Crystal  Symmetry  Method  Remark  ΔE_f [eV per atom]
Hf3Zr3MnSn2  P-62m, #189  MACE-MPA-0 (machine-learned potential)  -  -0.4
TiTe  P4/nmm  HSE06+D3(BJ)  doubtful: it includes the strain energy of another functional's geometry  -0.8